First-principles data

| compound | symmetry | method | remark | mixing energy relative to WGeSi and MoGeSi in the Fmm2 structure [meV per atom] |
|---|---|---|---|---|
| W2MoGe3Si3 | #38 | DFT-HSE06 | doubtful: it includes the strain energy of another functional's geometry | -1.739 |